| Formula | Symmetry | System | Method | Remark | Result |
|---|---|---|---|---|---|
| O vacancy with added NH near the interface of amorphous HfO2 on amorphous InGaZn4O7 | - | distance from interface 1 into the amorphous HfO2: 0.2 Å | HISS | one site in one model; the defect moves or rebonds away from this site; a lower structure may be missing; includes a wider rearrangement of the stack; not checked against measurements | binding energy (positive if bound) relative to a free NH radical (charge +2 before and after) 0.70 eV |
| interstitial C at the coincidence interface of Al3Sc(111) with two sheets of graphene | - | most stable interstitial site, one solute atom per 0.87 nm², matched at 3:16 surface cells, rotated by 30°, graphene strained by 1.8% and 1.8% | r2SCAN+rVV10 | not checked against measurements; an idealized interface, with no sites tried inside the graphene | segregation energy from an interstitial site in bulk Al3Sc (negative if bound) -0.64 eV |
| gaseous HfF(OH)2 | - | name: fluorodihydroxohafnium | binary-encounter-Bethe (BEB) theory on Hartree-Fock orbitals with an ωB97M-V threshold | not checked against measurements; Hartree-Fock's electronic state may differ from DFT's | total electron-impact ionization cross section at 50 eV 7.51 Å²; total electron-impact ionization cross section at 70 eV 8.32 Å²; total electron-impact ionization cross section at 100 eV 8.48 Å²; total electron-impact ionization cross section at 200 eV 7.28 Å²; total electron-impact ionization cross section at 500 eV 4.57 Å²; total electron-impact ionization cross section at 1000 eV 2.85 Å² |
| amorphous SiO2 with 4.1 OH groups/nm² | - | N atom (in C4H12N, which has no bond to the surface; bonded to 2 H and 2 C; donating 2 H bonds to O) of reacted HNEt2 (turned into C4H12N (with H from the slab, with no bond to the surface)), surface coverage 0.69 nm⁻² | HSE06 ΔSCF on r2SCAN+rVV10 geometries | not checked against measurements; one small patch, and a learned potential made the glass; the surface is metastable, as it has a lower form; other products may be lower | core-level N 1s binding-energy shift (relative to N bonded to H and 2 C in gaseous HNEt2) 2.79 eV |
| gaseous FNO2 | - | name: nitryl fluoride | binary-encounter-Bethe (BEB) theory on Hartree-Fock orbitals with an ωB97M-V threshold | not checked against measurements | electron-impact ionization rate coefficient (Maxwellian electrons, kT = 2 eV) 1.2e-17 m³/s; electron-impact ionization rate coefficient (Maxwellian electrons, kT = 3 eV) 1.9e-16 m³/s; electron-impact ionization rate coefficient (Maxwellian electrons, kT = 5 eV) 2.1e-15 m³/s; electron-impact ionization rate coefficient (Maxwellian electrons, kT = 10 eV) 1.8e-14 m³/s |
| low-density a-InGaZnO4 model with ρ = 5.24 g·cm⁻³ | - | O atom (bonded to 2 In, 1 Ga and 1 Zn; to 1 In, 1 Ga and 1 Zn without the defect; 2.72 Å from the defect) at an O vacancy (charge +2; the missing O was bonded to 1 In and 2 Zn; nearest metals Zn at 2.2 Å, In at 2.4 Å, Zn at 3.0 Å, Ga at 3.1 Å and Ga at 3.2 Å) | r²SCAN | such values missed their lab check; a learned potential made the glass | quadrupole coupling C_Q of ¹⁷O 2.99 MHz; field-gradient asymmetry η 0.66 |
| a C dangling bond (backed by three Si, a C adatom over a second-layer C) near the interface of SiO2 on the polar faces of 4H-SiC (model 2) | - | 0.4 Å into the amorphous SiO2 from interface 1, the Si face, (0001), of 4H-SiC against SiO2 | TASK | one site in one model; the same calculation in HSE06 missed its lab check | transition level above valence band of 4H-SiC (+1/0) 2.17 eV |
| initially clean GaN(10-10) after adsorption of 2.0 F atoms per nm² | - | simulation cell with a 0.99 nm² cross-section parallel to the surface | r2SCAN+rVV10 | - | shift of the vacuum level from the unmodified surface (against the potential deep in the slab) 1.21 eV |
| gaseous OsCl3⁻ | - | quintet, anion of: osmium trichloride | r2SCAN-D4//ωB97X-D3(BJ) | - | electronic energy of the triplet relative to the quintet 0.29 eV |
| IrAl | Pm-3m, cubic | point defect Ru_Al | GGA-PBEsol | not checked against measurements | formation energy relative to that of Ru's most stable site (extreme Ir-rich limit, where a native defect costs no energy) 2.91 eV; formation energy relative to that of Ru's most stable site (extreme Al-rich limit, where a native defect costs no energy) 3.24 eV; formation energy relative to that of Ru's most stable site (chemical potentials midway between their two extremes) 3.07 eV |
| H-covered Si(001)-2×1, with its top two layers of Ge | - | reaction H* + H* → H2(g) (recombinative desorption; both atoms leave one Ge atom) with both atoms from the first of two neighbouring top atoms that aren't dimerised (GeH-H and GeH-H), cell cross-section 2.36 nm² parallel to the surface | transition-state theory on ωB97M-V//r2SCAN+rVV10 | r2SCAN+rVV10 missed its lab check on barriers | log10 of the rate constant of crossing the barrier in s⁻¹ (400 °C) 0.6; log10 of the rate constant of crossing the barrier in s⁻¹ (600 °C) 3.6; log10 of the rate constant of crossing the barrier in s⁻¹ (800 °C) 5.5; log10 of the rate constant of crossing the barrier in s⁻¹ (1000 °C) 6.8 |
| gas-phase dissociation InCl2(OMe)⁻ → InCl(OMe) + Cl⁻ | - | - | ωB97M-V//ωB97X-D3(BJ) | not checked against measurements | dissociation energy at 0 K 2.26 eV |